Compound; Symmetry; Theory; Result
Ca1 Co2 N2 Sr1; Pmmm, orthorhombic; HSE06; computed electronic band gap 0.76 eV
Cd1 Hg1 Te2 (001) surface; P4̄m2, tetragonal; r2SCAN+rVV10; γ_surf 0.23 J/m^2